Formula & System & Functional & Remark & Result \\
\hline
Ge–O bond cleavage in Ge(OH)-OGeOH (a cluster model of GeO) by F⁻ in aqueous solution & 3 further explicit waters, etchant at 1 mol/L, associative path & PBE0-D3(BJ)/SMD//B3LYP-D4 & this method missed its lab check; the change with temperature is unreliable; counts from a minimum that may not be reached & lg(k/s⁻¹) per bond from Eyring theory at 80 °C and c(etchant) = 1 mol/L 3.3 \\
H2F3⁻-mediated Si–N bond breaking in the Si(NH2)(OH)2-NH2 cluster model of silicon nitride in water & 3 further explicit waters, etchant at 1 mol/L, associative path & r2SCAN-D4/SMD//B3LYP-D4 & this method missed its lab check; the change with temperature is unreliable; ωB97M-V's Si-N barriers are far below those from measured etch rates & lg(k/s⁻¹) per bond from Eyring theory at 80 °C and c(etchant) = 1 mol/L 7.7 \\
Al-N hydrolysis step in acidic wet etching of AlN (modeled by the AlF2(H2O)-NHAl(OH)2(H2O) cluster) with aqueous H3O⁺ & 3 further explicit waters, etchant at 1 mol/L, hydrolysis & r2SCAN-D4/SMD//B3LYP-D4 & this method missed its lab check; the change with temperature is unreliable; the metal has fewer neighbors than in many solids, so may react far more easily than its film; the metal may hold too few waters; ωB97M-V's barriers on metals are below measured ones; forms with a further bridge, which can be much lower, were left out & lg(k/s⁻¹) per bond from Eyring theory at 80 °C and c(etchant) = 1 mol/L 3.4; lg(k/s⁻¹) per bond from Eyring theory at 160 °C and c(etchant) = 1 mol/L 5.3 \\
the aqueous cleavage of the Si-O bond of Si(C6H5)(OH)2-OSiH3 (a cluster model of a low-k film or a silane's monolayer) by water & 3 further explicit waters, in pure water, associative path & r2SCAN-D4/SMD//B3LYP-D4 & this method missed its lab check; the change with temperature is unreliable & lg(k/s⁻¹) per bond from Eyring theory in pure H2O at 80 °C 0.1; lg(k/s⁻¹) per bond from Eyring theory in pure H2O at 160 °C 0.7 \\
Si-Si bond oxidation in an aqueous medium with HO2⁻ as the oxidant (silicon represented by a SiF3-SiH(SiH3)2 cluster) & 3 further explicit waters, etchant at 1 mol/L, multistep oxidation & ωB97M-V/C-PCM//B3LYP-D4 & this method missed its lab check; the change with temperature is unreliable; another path, with a much lower barrier, may be taken instead & lg(k/s⁻¹) per bond from Eyring theory at 80 °C and c(etchant) = 1 mol/L 6.2 \\
Si–Si bond breaking by F⁻ attack on Si(SiH3)(OH)2-SiH3 in water (cluster model for Si) & 1 further explicit water, etchant at 1 mol/L, associative path & LC-ωPBE-D3(BJ)/SMD//B3LYP-D4 & this method missed its lab check; the change with temperature is unreliable; with so few waters the barrier may be far off & lg(k/s⁻¹) per bond from Eyring theory at 80 °C and c(etchant) = 1 mol/L 9.1 \\
aqueous oxidation of the Si-H bond in SiH3-H by H2O2 with NH3 & 3 further explicit waters, etchant at 1 mol/L, its parts already together, multistep oxidation & DLPNO-CCSD(T)/CBS//B3LYP-D4 plus ωB97M-V/SMD solvation & this method missed its lab check; the change with temperature is unreliable & log10 of the Eyring rate constant per bond (s⁻¹) at 80 °C and 1 M preassociated etchant -4.0 \\
oxidation of the Ge-Ge bond in the SiGe cluster model Ge(SiH3)2(OH)-GeH3 by aqueous H2O2 & 3 further explicit waters, etchant at 1 mol/L, one-step oxidation & LC-ωPBE-D3(BJ)/SMD//B3LYP-D4 & this method missed its lab check; the change with temperature is unreliable; ωB97M-V's barriers for Ge and SiGe are far above those from measured etch rates & lg(k/s⁻¹) per bond from Eyring theory at 80 °C and c(etchant) = 1 mol/L -13.9 \\
aqueous Si-Si cleavage reaction between HF and the SiF3-SiH2OH cluster model of silicon & 3 further explicit waters, etchant at 1 mol/L, associative path & r2SCAN-D4/SMD//B3LYP-D4 & this method missed its lab check; the change with temperature is unreliable & lg(k/s⁻¹) per bond from Eyring theory at 80 °C and c(etchant) = 1 mol/L -1.8 \\
Si-H cleavage reaction between the F⁻ anion and silicon in aqueous media (cluster model: SiH(SiH3)F-H) & 3 further explicit waters, etchant at 1 mol/L, associative path & LC-ωPBE-D3(BJ)/SMD//B3LYP-D4 & this method missed its lab check; the change with temperature is unreliable & lg(k/s⁻¹) per bond from Eyring theory at 80 °C and c(etchant) = 1 mol/L -3.1 \\
OH⁻-mediated Si–N bond breaking in the Si(OH)3-NHSi(NH2)3 cluster model of silicon nitride in water & 3 further explicit waters, etchant at 1 mol/L, associative path & r2SCAN-D4/SMD//B3LYP-D4 & this method missed its lab check; the change with temperature is unreliable; ωB97M-V's Si-N barriers are far below those from measured etch rates & lg(k/s⁻¹) per bond from Eyring theory at 80 °C and c(etchant) = 1 mol/L 4.2 \\
aqueous reaction of water with the SiCN model cluster SiF3-NHCH3 that breaks the Si–N bond & 3 further explicit waters, in pure water, associative path & DLPNO-CCSD(T)/CBS//B3LYP-D4 plus ωB97M-V/SMD solvation & this method missed its lab check; the change with temperature is unreliable; ωB97M-V's Si-N barriers are far below those from measured etch rates & lg(k/s⁻¹) per bond from Eyring theory in pure H2O at 80 °C 5.7; lg(k/s⁻¹) per bond from Eyring theory in pure H2O at 160 °C 6.4 \\
In–O bond cleavage by H3PO4 in the indium silicate cluster model In(OH)2(H2O)-OSi(OH)3 in aqueous solution & 3 further explicit waters, etchant at 1 mol/L, a path on which the metal first binds the new group & r2SCAN-D4/SMD//B3LYP-D4 & this method missed its lab check; the change with temperature is unreliable; the metal has fewer neighbors than in many solids, so may react far more easily than its film; the metal may hold too few waters; ωB97M-V's barriers on metals are below measured ones; forms with a further bridge, which can be much lower, were left out & lg(k/s⁻¹) per bond from Eyring theory at 80 °C and c(etchant) = 1 mol/L 5.9; lg(k/s⁻¹) per bond from Eyring theory at 160 °C and c(etchant) = 1 mol/L 7.4 \\
the aqueous cleavage of the Si-O bond of Si(OH)2-O in the ring Si(OH)2O(SiH2O)2 (a cluster model of strained SiO2) by HF with H3PO4 & 3 further explicit waters, etchant at 1 mol/L, its parts already together, associative path & ωB97M-V/C-PCM//B3LYP-D4 & this method missed its lab check; the change with temperature is unreliable & log10 of the Eyring rate constant per bond (s⁻¹) at 80 °C and 1 M preassociated etchant 2.2; log10 of the Eyring rate constant per bond (s⁻¹) at 160 °C and 1 M preassociated etchant 2.2 \\
Si–O bond cleavage in Si(OSiH3)2F-OSiH3 (a cluster model of SiO2) by F⁻ in aqueous solution & 3 further explicit waters, etchant at 1 mol/L, associative path & PBE0-D3(BJ)/SMD//B3LYP-D4 & this method missed its lab check; rough, as its top isn't a saddle & lg(k/s⁻¹) per bond from Eyring theory at 25 °C and c(etchant) = 1 mol/L -0.5 \\
aqueous cleavage of the Si-C bond of Si(OH)2F-CH2SiH3 (a cluster model of SiC or SiCO) by HF with H3O⁺ & 3 further explicit waters, etchant at 1 mol/L, its parts already together, associative path & LC-ωPBE-D3(BJ)/SMD//B3LYP-D4 & this method missed its lab check; the change with temperature is unreliable & log10 of the Eyring rate constant per bond (s⁻¹) at 80 °C and 1 M preassociated etchant -11.7 \\
Si–O bond cleavage in Si(OH)F2-OSi(OH)3 (a cluster model of SiO2) by aqueous F⁻ in the presence of NH4⁺ & 3 further explicit waters, etchant at 1 mol/L, its parts already together, associative path & r2SCAN-D4/SMD//B3LYP-D4 & this method missed its lab check; the change with temperature is unreliable & log10 of the Eyring rate constant per bond (s⁻¹) at 80 °C and 1 M preassociated etchant 4.7 \\
the aqueous oxidation of the Si-Si bond of Si(SiH3)F2-SiH3 (a cluster model of silicon) by H2O2 & no further explicit waters, etchant at 1 mol/L, one-step oxidation & r2SCAN-D4/SMD//B3LYP-D4 & this method missed its lab check; the change with temperature is unreliable; a closed shell was kept, though an open one is lower & lg(k/s⁻¹) per bond from Eyring theory at 80 °C and c(etchant) = 1 mol/L 2.1 \\
aqueous oxidation of the Si-Si bond of Si(OH)3-SiH2CH3 (a cluster model of carbon-doped silicon) by H2O2 & 3 further explicit waters, etchant at 1 mol/L, multistep oxidation & ωB97M-V/C-PCM//B3LYP-D4 & this method missed its lab check; the change with temperature is unreliable & lg(k/s⁻¹) per bond from Eyring theory at 80 °C and c(etchant) = 1 mol/L -3.8 \\
oxidation of the Ge–Ge bond in the germanium cluster model Ge(GeH3)(OH)F–GeH3 by peracetic acid in aqueous solution & 3 further explicit waters, etchant at 1 mol/L, multistep oxidation & PBE0-D3(BJ)/SMD//B3LYP-D4 & this method missed its lab check; the change with temperature is unreliable; B3LYP-D4 and ωB97M-V disagree, so the saddle may be misplaced; ωB97M-V's barriers for Ge and SiGe are far above those from measured etch rates & lg(k/s⁻¹) per bond from Eyring theory at 80 °C and c(etchant) = 1 mol/L -1.4 \\
the aqueous oxidation of the Ge-Si bond of GeH3-SiH3 (a cluster model of SiGe) by H2O2 with NH3 & 3 further explicit waters, etchant at 1 mol/L, its parts already together, multistep oxidation & PBE0-D3(BJ)/SMD//B3LYP-D4 & this method missed its lab check; the change with temperature is unreliable; ωB97M-V's barriers for Ge and SiGe are far above those from measured etch rates & log10 of the Eyring rate constant per bond (s⁻¹) at 80 °C and 1 M preassociated etchant 0.6 \\
wet-etch step in which aqueous HF2⁻ breaks the Nb-O bond of the Nb2O5 cluster model NbO(OH)2-ONbO(OH)2 & 3 further explicit waters, etchant at 1 mol/L, a path on which the metal first binds the new group & ωB97M-V/C-PCM//B3LYP-D4 & this method missed its lab check; rough, as its top isn't a saddle; the metal has fewer neighbors than in many solids, so may react far more easily than its film; the metal may hold too few waters; ωB97M-V's barriers on metals are below measured ones; forms with a further bridge, which can be much lower, were left out & lg(k/s⁻¹) per bond from Eyring theory at 25 °C and c(etchant) = 1 mol/L 1.6 \\
HF2⁻-mediated Ge–Si bond breaking with NH4⁺ participation in the SiGe model compound GeH(OH)2-SiH3 in water & 3 further explicit waters, etchant at 1 mol/L, its parts already together, associative path & r2SCAN-D4/SMD//B3LYP-D4 & this method missed its lab check; the change with temperature is unreliable; ωB97M-V's barriers for Ge and SiGe are far above those from measured etch rates & log10 of the Eyring rate constant per bond (s⁻¹) at 80 °C and 1 M preassociated etchant -9.8 \\
wet chemical oxidation of the Si-Si bond of Si(SiH3)3-SiH3 (Si cluster model) with aqueous H2SO5 & 3 further explicit waters, etchant at 1 mol/L, its parts already together, one-step oxidation & ωB97M-V/C-PCM//B3LYP-D4 & this method missed its lab check; the change with temperature is unreliable; another saddle is lower in this method & log10 of the Eyring rate constant per bond (s⁻¹) at 80 °C and 1 M preassociated etchant -10.9; log10 of the Eyring rate constant per bond (s⁻¹) at 130 °C and 1 M preassociated etchant -9.1 \\
the aqueous cleavage of the Si-N bond of Si(NH2)3-NH2 (a cluster model of silicon nitride) by OH⁻ & 2 further explicit waters, etchant at 1 mol/L, associative path & LC-ωPBE-D3(BJ)/SMD//B3LYP-D4 & this method missed its lab check; the change with temperature is unreliable; ωB97M-V's Si-N barriers are far below those from measured etch rates & lg(k/s⁻¹) per bond from Eyring theory at 80 °C and c(etchant) = 1 mol/L -0.3 \\
aqueous Si–Si hydrolysis of the silicon model cluster Si(SiH3)F2–SiH3 & 4 further explicit waters, in pure water, associative path & r2SCAN-D4/SMD//B3LYP-D4 & this method missed its lab check; the change with temperature is unreliable & lg(k/s⁻¹) per bond from Eyring theory in pure H2O at 80 °C 1.2; lg(k/s⁻¹) per bond from Eyring theory in pure H2O at 160 °C 1.6 \\
the aqueous cleavage of the Si-N bond of Si(NHSiH3)2(NH2)-NH2 (a cluster model of silicon nitride) by H2F3⁻ & 3 further explicit waters, etchant at 1 mol/L, associative path & ωB97M-V/C-PCM//B3LYP-D4 & this method missed its lab check; the change with temperature is unreliable; another path, with a much lower barrier, may be taken instead; a deeper minimum may come first, from which it would be higher; ωB97M-V's Si-N barriers are far below those from measured etch rates & lg(k/s⁻¹) per bond from Eyring theory at 80 °C and c(etchant) = 1 mol/L 6.5 \\
aqueous cleavage of the Si-Si bond of SiH(OSiH3)(SiH3)-SiH3 (a cluster model of silicon's native oxide) by F⁻ with NH4⁺ & 3 further explicit waters, etchant at 1 mol/L, its parts already together, associative path & PBE0-D3(BJ)/SMD//B3LYP-D4 & this method missed its lab check; the change with temperature is unreliable & log10 of the Eyring rate constant per bond (s⁻¹) at 80 °C and 1 M preassociated etchant -0.6 \\
oxidation of the Si-Si bond in the silicon cluster model SiH2(OH)-SiH3 by aqueous H2O2/NH3 & 3 further explicit waters, etchant at 1 mol/L, its parts already together, multistep oxidation & LC-ωPBE-D3(BJ)/SMD//B3LYP-D4 & this method missed its lab check; the change with temperature is unreliable & log10 of the Eyring rate constant per bond (s⁻¹) at 80 °C and 1 M preassociated etchant 0.8 \\
oxidative attack of H2SO5 in water on the Si–Si bond of Si(OH)F-Si at a (100)-type edge of the hydrogen-terminated Si10 cage model of silicon & 3 further explicit waters, etchant at 1 mol/L, its parts already together, multistep oxidation & r2SCAN-D4/SMD//B3LYP-D4 & this method missed its lab check; the change with temperature is unreliable; a lower path may exist & log10 of the Eyring rate constant per bond (s⁻¹) at 80 °C and 1 M preassociated etchant 3.1; log10 of the Eyring rate constant per bond (s⁻¹) at 130 °C and 1 M preassociated etchant 3.0 \\
the aqueous cleavage of the Si-O bond of Si(OSiH3)F2-OSiH3 (a cluster model of SiO2) by water & 6 further explicit waters, in pure water, associative path & ωB97M-V/C-PCM//B3LYP-D4 & this method missed its lab check; the change with temperature is unreliable & lg(k/s⁻¹) per bond from Eyring theory in pure H2O at 80 °C 4.1; lg(k/s⁻¹) per bond from Eyring theory in pure H2O at 160 °C 3.9 \\
aqueous cleavage of the Si-O bond of Si-OH at a corner of the cube Si8O12, whose other corners bear H (a cluster model of SiO2) by water & 3 further explicit waters, in pure water, associative path & LC-ωPBE-D3(BJ)/SMD//B3LYP-D4 & this method missed its lab check; the change with temperature is unreliable & lg(k/s⁻¹) per bond from Eyring theory in pure H2O at 80 °C -2.5; lg(k/s⁻¹) per bond from Eyring theory in pure H2O at 160 °C -1.5 \\